Computed values

compound  case  theory  remark  Ga 1s XPS binding energy shift (initial-state approximation) referenced to the mean of all Ga sites in the defect-free film [eV]  defect-induced initial-state shift in the Ga 1s binding energy of the same atom [eV]
amorphous InGaZnO4 of low density (4.75 g/cm³)  Ga atom (bonded to 4 O; 3.61 Å from the defect) at an O vacancy holding two H (charge 0; as two H on metals; the missing O was bonded to 2 In and 1 Zn; nearest metals In at 2.1 Å, In at 2.5 Å, Zn at 2.5 Å, Zn at 2.6 Å and Zn at 3.7 Å)  r2SCAN  not checked against measurements; a learned potential made the glass; with the core hole its sign may differ  0.33  -0.06
non-crystalline Ga-Zn oxide of metal composition Ga:Zn = 5:1  Ga atom (bonded to 5 O; 2.50 Å from the defect) at an O vacancy holding two H (charge +2; as one H on metal and a hydroxyl; the missing O was bonded to 3 Ga; nearest metals Ga at 1.8 Å, Ga at 1.9 Å, Ga at 2.2 Å, Ga at 3.4 Å and Ga at 3.7 Å)  r2SCAN  not checked against measurements; a learned potential made the glass; without the cell's charged background, about 0.2 eV higher per unit of positive charge; with the core hole its sign may differ  -0.37  0.48